beta-Ga<sub>2</sub>O<sub>3</sub>, Sr atom occupying a Ga lattice site, Ga site surrounded by 6 O atoms averaging 2.00 Å away, m<sub>tot</sub>(q = 0) = 1 μB, m<sub>tot</sub>(q = -1) = 0 μB; HISS (remark: the same atoms are lower as another defect; the host also self-traps holes; from an extrapolated curve; such barriers missed their lab check, and real ones can be far lower); classical capture barrier from the configuration-coordinate curves (hole capture at charge -1): 0.01 eV
wurtzite GaN in P6<sub>3</sub>mc, no. 186, Mn atom occupying a Ga lattice site paired with a Ga vacancy defect, charge state -3, S = 2, approximately Cs symmetry; DD-PBE0 on HSE06 geometries (remark: may be spin-contaminated); net spin on all the Ga atoms: 0.12 electrons; net spin on all the Mn atoms: 3.91 electrons; net spin on all the N atoms: -0.03 electrons
Ar diffusion along the Σ11 (113)[1-10] symmetric tilt grain boundary in fcc Rh; PBEsol (remark: the same calculation in r2SCAN missed its lab check); segregation energy from its most stable site in bulk Rh (negative if bound): -0.87 eV
Pd<sub>2</sub>Si (palladium silicide) in P-62m, no. 189, He at a vacancy trap on the Pd sublattice, lowest in energy of the symmetry-distinct Pd sites; PBEsol on rescaled r2SCAN geometries (remark: not checked against measurements); log10 of the vacancies per host atom needed to trap half of the He (100 °C): -24.1; log10 of the vacancies per host atom needed to trap half of the He (400 °C): -13.6; log10 of the vacancies per host atom needed to trap half of the He (800 °C): -8.8
TiCl4 adsorbed on Si-terminated C54-TiSi2(111) precovered with 17.6 H per nm², 1.36 nm² cell; rev-vdW-DF2 (remark: the surface itself rearranges; the layer has a lower arrangement that the search missed; the search may have missed a lower arrangement of the layer; may include a further rebuilding of the surface); longest Ti-Cl bond length within the adsorbate: 2.21 Å
clean (0001) surface of cobalt, surface Co atom (bonded to 9 Co, and to B of the adsorbate; level with the adsorbate-free surface's top heavy atom) beside the adsorbed product of the step BH3 → BH2* + H*, surface coverage 1.19 nm⁻²; r2SCAN ΔSCF on r2SCAN+rVV10 geometries (remark: its lab check passed, but had no case like this; the product may have lower forms; about the mean of a spin-split line); core-level Co 2p3/2 binding-energy shift (relative to the substrate's own line): -0.04 eV; initial-state part of the Co 2p3/2 shift (relative to the substrate's own line): -0.07 eV; final-state (screening) part of the Co 2p3/2 shift (relative to the substrate's own line): 0.03 eV
aqueous Si-N scission of Si(NHSiH<sub>3</sub>)<sub>2</sub>(NH<sub>2</sub>)-NHSiH<sub>3</sub> (SiN cluster model) by 2 HF, 3 extra explicit H2O, [preassociated etchant] = 1 M, associative mechanism; ωB97M-V/SMD//B3LYP-D4 (remark: this method missed its lab check); electronic energy of the product complex relative to the separated reactants: -180.1 kJ/mol
amorphous In-Ga-Zn oxide (In:Ga:Zn = 1:4:1), Ga atom (bonded to 5 O; 3.23 Å from the defect) at interstitial H (charge +1; as a hydroxyl; nearest metals Zn at 2.4 Å, In at 2.7 Å, In at 2.8 Å, Zn at 2.9 Å and Ga at 3.2 Å); r2SCAN (remark: such values missed their lab check; a learned potential made the glass); quadrupole coupling C_Q of ⁷¹Ga: 11.0 MHz; field-gradient asymmetry η: 0.18
zinc blende Ge<sub>0.5</sub>Si<sub>0.5</sub> in F-43m, no. 216, Rh atom occupying a Ge lattice site, ordered cell, neutral defect with 1 unpaired spin, defect density 1e20 cm⁻³; PBEsol (partly with r2SCAN force constants) + T-matrix and Boltzmann transport (remark: the same calculation in r2SCAN missed its lab check; leaves out scattering by the defect's spin or reorientation; rough, as its electronic state depends on the k-points; the real, disordered material conducts heat much less well); mean phonon-defect scattering rate from the force-constant change alone (0.5 THz): 0.23 ns⁻¹; mean phonon-defect scattering rate from the force-constant change alone (1 THz): 7.1 ns⁻¹; mean phonon-defect scattering rate from the force-constant change alone (1.5 THz): 230 ns⁻¹; mean phonon-defect scattering rate from the force-constant change alone (2 THz): 74 ns⁻¹; mean phonon-defect scattering rate from the force-constant change alone (3 THz): 71 ns⁻¹; mean phonon-defect scattering rate from the force-constant change alone (4 THz): 67 ns⁻¹
alpha-quartz O<sub>2</sub>Si, Al atom occupying a Si lattice site paired with a Cu interstitial, ground-state structure at each charge state q; HSE06 (remark: the supercell may bias an open shell's anisotropy; not checked against measurements); change in formation energy at a hydrostatic volume change of -1.5% (charge +1, Fermi level at the valence band top): 42 meV; change in formation energy at a hydrostatic volume change of +1.5% (charge +1, Fermi level at the valence band top): -33 meV; change in formation energy at -2% biaxial strain in the (001) plane (charge +1, Fermi level at the valence band top): 162 meV; change in formation energy at +2% biaxial strain in the (001) plane (charge +1, Fermi level at the valence band top): -120 meV; change in formation energy at -1% strain under uniaxial stress along [100] in the most favourable orientation (charge +1, Fermi level at the valence band top): 15 meV; change in formation energy at +1% strain under uniaxial stress along [100] in the most favourable orientation (charge +1, Fermi level at the valence band top): -59 meV
amorphous oxide with a metal composition of In:Ga:Zn = 4:1:1, Zn atom (bonded to 4 O and 1 H; to 4 O without the defect; 1.84 Å from the defect) at interstitial H (charge -1; as H on metal; nearest metals Ga at 1.6 Å, Zn at 1.8 Å, In at 2.5 Å, Zn at 2.7 Å and Ga at 3.1 Å); r2SCAN (remark: not checked against measurements; a learned potential made the glass; usually not the lowest form at this charge; includes a lasting rearrangement of the glass; without the cell's charged background, about 0.2 eV higher per unit of positive charge; with the core hole its sign may differ); initial-state Zn 1s binding-energy shift (relative to its element's mean in the defect-free film): -0.07 eV; initial-state Zn 1s binding-energy shift (relative to the same atom without the defect): 0.13 eV
In<sub>2</sub>O<sub>3</sub> in the amorphous state, O atom (bonded to 3 In; 3.08 Å from the defect) at an O vacancy holding one H (charge +1; as H on metal; the missing O was bonded to 4 In; nearest metals In at 2.3 Å, In at 2.4 Å, In at 2.5 Å, In at 2.6 Å and In at 3.5 Å); HSE06 on r2SCAN geometries (remark: such values missed their lab check; a learned potential made the glass); quadrupole coupling C_Q of ¹⁷O: 5.91 MHz
Si-Si bond cleavage in SiH<sub>2</sub>(SiH<sub>3</sub>)-SiH<sub>3</sub> (a cluster model of silicon) by F⁻ in aqueous solution, no additional explicit waters, 1 M etchant, associative pathway; ωB97M-V/SMD//B3LYP-D4 (remark: this method missed its lab check; with so few waters the separated reactants lie too high, so the etchant seems too reactive); electronic energy of the intermediate relative to the separated reactants (adduct): -51.2 kJ/mol; electronic energy of the product complex relative to the separated reactants: -7.2 kJ/mol
(2×1)-reconstructed Si(100) surface with each dimer atom capped by a single H, band of the bend of CH bonded to two C and Si (mixed with the C-C stretch of CH bonded to two C; the 2nd highest in wavenumber of 3 such; one mode per cell) at the reacting site after the step Si-H* + CoCp2 → Si-C5H5* + CoH(C5H5), in-plane cell area of 1.2 nm²; r2SCAN+rVV10 (remark: the product may have lower forms); harmonic wavenumber: 1002 cm-1
gaseous IrCp(SMe2), name: (cyclopentadienyl)(dimethyl sulfide)iridium; G0W0@ωB97X-D3(BJ)//ωB97X-D3(BJ) (remark: not checked against measurements; a ground state's spin is unsure); binding energy of occupied level 19 (counted from the highest, with levels of like energy grouped): 20.1 eV; binding energy of occupied level 20 (counted from the highest, with levels of like energy grouped): 22.3 eV; binding energy of occupied level 21 (counted from the highest, with levels of like energy grouped): 22.8 eV; binding energy of occupied level 22 (counted from the highest, with levels of like energy grouped): 25.2 eV; binding energy of occupied level 23 (counted from the highest, with levels of like energy grouped): 26.8 eV
hydroxylated MgO(111) substrate with 13.1 × 10¹⁴ bridging OH groups/cm², O atom (bonded to Mo; accepting an H bond from O; one of 2 alike) of intact adsorbed MoO2Cl2, surface coverage 1.09 nm⁻²; r2SCAN ΔSCF on r2SCAN+rVV10 geometries (remark: its lab check passed, but had no case like this; a bond of the surface opens); initial-state part of the O 1s shift (relative to the substrate's own line): 3.20 eV
nickel interstitial in amorphous HfAl<sub>2</sub>O<sub>5</sub>, charge q = +2, average of all cells; r2SCAN+rVV10 on r2SCAN geometries (remark: not checked against measurements; a learned potential made the glass; a lower path may be missing); barrier to migrate 10 Å from its lowest site: 2.31 eV
a-Si<sub>3</sub>N<sub>4</sub> with 4.3 NH<sub>2</sub>/nm² and 4.3 NH/nm², etch step (*N)SiF3 + HF(g) + NH3(g) → *NH + NH3(g) + SiF4(g) (HF breaking the last Si-N back bond, with NH3 as the proton's relay; once the site has reacted with 2 HF), initial d(Si-F) = 1.57, 1.58, 1.59 Å and d(Si-N) = 1.68 Å at the reacting Si, 1.68 Å bond broken, cell area 1.16 nm²; transition-state theory on rev-vdW-DF2//r2SCAN+rVV10 (remark: r2SCAN+rVV10 missed its lab check on barriers; a higher saddle may lie on the way; a lower path may exist; its edge-sharing tetrahedra may be unusually reactive; one patch of a glass that a learned potential made; one site of one small amorphous model; the reference surface relaxed to a lower form; the surface is metastable, as it has a lower form); log10 of the rate constant of crossing the barrier in s⁻¹ (from the adsorbed state, 25 °C): -27.6; log10 of the rate constant of crossing the barrier in s⁻¹ (from the adsorbed state, 250 °C): -10.7; log10 of the rate constant of crossing the barrier in s⁻¹ (from the adsorbed state, 600 °C): -1.7
Cl interstitial in amorphous In-Ga-Zn-O (In:Ga:Zn = 1:1:2), averaged over sites; HSE06 (remark: a learned potential made the glass; not checked against measurements; a lower hop is often missed; one hop doesn't show how mobile it is); lowest single-hop barrier (charge -1, Cl moves to another place): 1.52 eV
Si-O scission in Si(CH<sub>2</sub>OH)(OH)<sub>2</sub>-OSiH<sub>3</sub> by H<sub>3</sub>O⁺-mediated hydrolysis in water, modelling a low-k film or a silane-derived monolayer, microsolvated by 3 extra waters, 1 mol/L etchant, associative route; r2SCAN-D4/SMD//B3LYP-D4 (remark: this method missed its lab check; the change with temperature is unreliable; probably too high, as the hydronium must stay beside the bond); log10 of the Eyring rate per bond in s⁻¹ (80 °C, 1 mol/L of etchant): -0.1; log10 of the Eyring rate per bond in s⁻¹ (160 °C, 1 mol/L of etchant): 0.4
Ta(110) with subsurface interstitial S, 1.6 × 10¹⁴ S atoms/cm², most stable position down to a depth of 2.15 Å; rev-vdW-DF2 (remark: a host atom moved far off its site); vibrational frequency of S in the fixed host (lowest of three modes): 306 cm⁻¹; vibrational frequency of S in the fixed host (middle of three modes): 307 cm⁻¹; vibrational frequency of S in the fixed host (highest of three modes): 468 cm⁻¹
amorphous In-Ga-O with In:Ga = 1:1, O atom (neighbours Ga at 1.84 Å (which has 4 O), In at 2.03 Å (6 O), In at 2.08 Å (5 O); 2.5 Å from the defect) at interstitial H (charge -1; as H on metal; nearest metals In at 1.8 Å, In at 2.2 Å, In at 2.5 Å, Ga at 3.0 Å and Ga at 3.2 Å); r2SCAN (remark: not checked against measurements; a learned potential made the glass; usually not the lowest form at this charge; without the cell's charged background, about 0.2 eV higher per unit of positive charge; with the core hole its sign may differ); initial-state O 1s binding-energy shift (relative to its element's mean in the defect-free film): -0.01 eV; initial-state O 1s binding-energy shift (relative to the same atom without the defect): -0.64 eV
reaction Ru(C2H5)Cp(CO)2* + O* → Ru(C2H5)(CO)2* + cyclo[CH(O)CHCHCHCH]* on Ru(10-11); harmonic transition-state theory on r2SCAN+rVV10//rev-vdW-DF2 (remark: the same calculation in rev-vdW-DF2 missed its lab check on barriers; the saddle is only one stage's, and another may be higher; the barrier may be far too high, as the path may not begin at the reactant's lowest pose; DFT didn't follow the whole path); log10 of the forward rate constant in s⁻¹ (200 °C, per site at unit coverages): -2.3; log10 of the forward rate constant in s⁻¹ (300 °C, per site at unit coverages): 0.3; log10 of the forward rate constant in s⁻¹ (400 °C, per site at unit coverages): 2.2; log10 of the backward rate constant in s⁻¹ (300 °C, per site at unit coverages): -2.9
amorphous oxide with a metal composition of In:Ga:Zn = 3:2:1, In atom (bonded to 6 O; 3.70 Å from the defect) at an O vacancy (charge 0; the missing O was bonded to 1 In, 1 Ga and 1 Zn; nearest metals In at 1.8 Å, Ga at 2.5 Å, Zn at 2.6 Å, Zn at 2.7 Å and In at 3.3 Å); LAK on r2SCAN geometries (remark: such values missed their lab check, which had only other elements; a learned potential made the glass; it may ionize in a larger cell); quadrupole coupling C_Q of ¹¹⁵In: -61 MHz
the reaction TaH2Cp2* → TaH2(Cp)* + (Cp)* on N-terminated ε-TaN(10-11); RPBE//rev-vdW-DF2 (remark: an adsorbate's ring lies on the surface, and has nearly left its metal); activation barrier from the adsorbed reactant: 0.07 eV
Zr(N(CH<sub>3</sub>)<sub>2</sub>)4 + AlH<sub>3</sub> → ZrH(N(CH<sub>3</sub>)<sub>2</sub>)3 + AlH<sub>2</sub>(N(CH<sub>3</sub>)<sub>2</sub>) (gas phase); PBE0-D3(BJ)//ωB97X-D3(BJ) (remark: not checked against measurements); reaction enthalpy at 298 K: -3.0 kJ/mol
baddeleyite (O<sub>2</sub>Zr), Ta atom occupying a Zr lattice site paired with an O vacancy defect, charge 0, spin 1/2, on the O site with 4 Zr at a mean 2.21 Å, about C1 symmetry, nucleus: Zr with 7 O at 2.04 to 2.27 Å, 3.58 Å from the atom with the most spin; DD-PBE0 on HSE06 geometries (remark: not checked against measurements); quadrupole coupling eQVzz/h of ⁹¹Zr: -22.1 MHz
diamond (C), Ge on a lattice site paired with N on a lattice site, ground-state structure at each charge state q; DD-r2SCAN; lowest principal value of the elastic dipole (positive if it expands the crystal) (charge -1, Fermi level at the valence band top): 16.3 eV; middle principal value of the elastic dipole (positive if it expands the crystal) (charge -1, Fermi level at the valence band top): 31.7 eV; highest principal value of the elastic dipole (positive if it expands the crystal) (charge -1, Fermi level at the valence band top): 65.5 eV
the reaction SiH2I2* → SiH2I* + I* on Si-terminated PtSi(011) (axes b < a < c) precovered with 4.4 PF3 per nm², 1.58 nm² cell; optB88-vdW//rev-vdW-DF2 (remark: not checked against measurements; the layer rearranges into a lower form than its reference; an adsorbed state may be short-lived; the surface itself rearranges; the layer rearranges into a higher form than its reference, and a lower one may exist; the layer has a lower arrangement that the search missed; the search may have missed a lower arrangement of the layer); reaction energy (each species adsorbed separately): -0.76 eV
the reaction CH3CH(CH3)N* → CH3C(CH3)N* + H* on Al/Cu-terminated θ-CuAl2(101); harmonic transition-state theory on rev-vdW-DF2 (remark: this method missed its lab check on barriers); log10 of the forward rate constant in s⁻¹ (200 °C): 0.6; log10 of the forward rate constant in s⁻¹ (300 °C): 2.8; log10 of the forward rate constant in s⁻¹ (400 °C): 4.3; log10 of the backward rate constant in s⁻¹ (300 °C, per site at unit coverages): 4.9
α-Al<sub>2</sub>O<sub>3</sub>(0001) (hydroxylated, bridging OH: 15.3 nm⁻²), band of the C-H stretch of CH bonded to two C and Ru (the lower in wavenumber of 2 such; 3 modes per cell) at the reacting site after the step Ru(chd)(CO)3 → Ru(chd)(CO)2* + CO (chd = 1,3-cyclohexadiene), in-plane cell area of 1.4 nm²; r2SCAN+rVV10 (remark: such values missed their lab check in r2SCAN+rVV10; the product may have lower forms); harmonic wavenumber of the band's lowest mode: 3109 cm-1; harmonic wavenumber of the band's highest mode: 3124 cm-1
the gas-phase abstraction Co(acac)2 + OH → Co(CH3C(O)CHC(CH2)O)(acac) + H2O, acac: acetylacetonate; transition-state theory with Eckart tunneling on PW6B95-D3(BJ)//ωB97X-D3(BJ) (remark: not checked against measurements); log10 of the rate constant in cm³ molecule⁻¹ s⁻¹ (100 °C, high-pressure limit): -11.4; log10 of the rate constant in cm³ molecule⁻¹ s⁻¹ (200 °C, high-pressure limit): -11.7; log10 of the rate constant in cm³ molecule⁻¹ s⁻¹ (300 °C, high-pressure limit): -11.8; log10 of the rate constant in cm³ molecule⁻¹ s⁻¹ (400 °C, high-pressure limit): -11.9